Simulation summary

Sc3HfNb2P6 (C2/m, monoclinic); HSE06 hybrid DFT; atomic volume: 17.4 A^3/atom